Calculated properties

PBEsol gives the (110) surface plane of tetragonal Ir$_{3}$ZnGa$_{2}$ [No. 123] (film thickness 8.5 Å) a specific surface energy of 1.92 J/m2.
r2SCAN predicts that rhombohedral Ru$_{2}$Ir$_{2}$Co [No. 160] (remark: doubtful) has a minimum optical phonon frequency ω$_{min}$ at the Γ point (imaginary modes negative) of 75.95 cm⁻¹.
r2SCAN predicts that an In dopant on a Si site (site 3 of 5) in trigonal Ge$_{2}$Si$_{5}$C [No. 156] (substitution level 1/20) has a density of electronic states g(E) within roughly 0.4 eV on either side of the Fermi level of 0.113 states/eV per atom.
PBEsol+D3(BJ) predicts that a P dopant on a S site in tetragonal ordered Rb$_{1.5}$K$_{0.5}$S [No. 115] (substitution level 1/8) (remark: doubtful: differences from other cells or methods may come from unequal k-meshes, smearings or other settings) has a largest atomic spin magnetic moment of 0.317 μ_B.